DFT results

At the PBEsol level, Hf2IrRhPd2Ga2 (P-4m2, #115) shows a formation energy of -0.78 eV per atom.